Computed values

Task: estimate the r²SCAN+rVV10 result for a single H<sub>2</sub> molecule on a suspended graphene membrane with a nanopore left by one missing six-membered ring and 6 oxygen atoms replacing the rim carbons (at the maximum of the minimum-energy path through the sheet).
Answer: center-of-mass distance from the midplane of the sheet 0.00 Å, in-plane distance from the molecule's centre of mass to the defect centre 0.00 Å, acute angle between the molecule's axis and the sheet's normal 87 degrees, net Bader charge on the molecule 0.01 e, closest H(molecule)···O(sheet) contact 2.49 Å and H-H bond length in the molecule 0.741 Å

Q: What does DFT (r2SCAN) give for a Zn atom (bonded to 5 O; 3.66 Å from the defect) at interstitial H (charge -1; as a hydroxyl; nearest metals Zn at 2.6 Å, Zn at 2.6 Å, Zn at 2.6 Å, Zn at 2.7 Å and Zn at 2.7 Å) in non-crystalline Ga-Zn oxide of metal composition Ga:Zn = 2:1 (remark: not checked against measurements; a learned potential made the glass; metals trap two of the electrons, and in HSE06 such forms are almost never as stable as charge +1; includes a lasting rearrangement of the glass; without the cell's charged background, about 0.2 eV higher per unit of positive charge; with the core hole its sign may differ)?
A: The initial-state Zn 1s binding energy relative to the average for zinc in the defect-free film is -0.33 eV and the Zn 1s binding energy shift without final-state effects, relative to the same atom in the absence of the defect is 0.10 eV.

Task: estimate the transition-state theory on r²SCAN+rVV10 (no better than guessing on published processes) result for the initial uptake of HfCl4 after the inhibitor bis(dimethylamino)dimethylsilane (100 Pa; a full layer wherever it stays) on TiSi<sub>2</sub>(001) (C54, bare) vs. SiO<sub>2</sub> (amorphous, 4.1 OH/nm²) (precursor pressure of 10 Pa) (remark: this method missed its lab check on sticking probabilities; first steps on ideal surfaces, not a film's selectivity; one patch of a glass that a learned potential made; the slab has a lower form; this approach missed its lab check on selectivity; uptake on SiO2 is rough; uptake on TiSi2(001) may be too high).
Answer: log10 of the uptake rate ratio, TiSi<sub>2</sub>(001) versus SiO<sub>2</sub>, 150 °C -1.4, log10 of the uptake rate ratio, TiSi<sub>2</sub>(001) versus SiO<sub>2</sub>, 250 °C 0.2 and log10 of the uptake rate ratio, TiSi<sub>2</sub>(001) versus SiO<sub>2</sub>, 350 °C 0.7

Task: estimate the DFT (r2SCAN) result for (La, Nb) co-doped monoclinic ZrO<sub>2</sub> (P21/c) with 6.25% La and 6.25% Nb on the cation sites (σ = 0, single SQS configuration, Zr<sub>28</sub>La<sub>2</sub>Nb<sub>2</sub>O<sub>64</sub>) (remark: not checked against measurements).
Answer: smallest pseudocubic lattice constant 5.185 Å, intermediate pseudocubic lattice parameter 5.245 Å and long-axis lattice parameter of the pseudocubic cell 5.369 Å

Q: What does HSE06 on r²SCAN geometries give for a Zn atom (bonded to 4 O at 1.97 to 2.00 Å) in a-InGaZnO (In:Ga:Zn = 5:1:6) (quenched sample no. 3, free of defects) (remark: such values missed their lab check; a learned potential made the glass)?
A: The ⁶⁷Zn quadrupole coupling C_Q (eQV_zz/h) is 11.2 MHz.

Task: estimate the HSE06 on r²SCAN geometries result for an O atom (bonded to 2 In and 1 Zn; to 3 In and 1 Zn without the defect; 3.81 Å from the defect) at interstitial H (charge +1; as a hydroxyl; nearest metals In at 2.5 Å, In at 2.6 Å, In at 2.7 Å, Zn at 2.9 Å and Ga at 3.2 Å) in InGaZnO<sub>4</sub> in a low-density amorphous state at 4.75 g/cm³ (remark: such values missed their lab check; a learned potential made the glass).
Answer: ¹⁷O quadrupolar coupling constant C_Q 4.48 MHz

Q: What does LAK on r²SCAN geometries give for a Ga atom (bonded to 4 O; 2.76 Å from the defect) at interstitial H (charge -1; as a hydroxyl; nearest metals Ga at 2.4 Å, Ga at 2.4 Å, Ga at 2.8 Å, Ga at 3.2 Å and Ga at 3.4 Å) in amorphous Ga2O3 (remark: such values missed their lab check; a learned potential made the glass; metals trap two of the electrons, and in HSE06 such forms are almost never as stable as charge +1; includes a lasting rearrangement of the glass)?
A: The ⁷¹Ga quadrupole coupling C_Q (eQV_zz/h) is -6.6 MHz.

Task: estimate the RPBE//rev-vdW-DF2 result for CH<sub>3</sub>NC(CH<sub>3</sub>)NCH<sub>2</sub>* + O* → CH<sub>3</sub>NC(CH<sub>3</sub>)NCH* + OH* on Ru(0001).
Answer: E<sub>a</sub> relative to separately adsorbed reactants 1.56 eV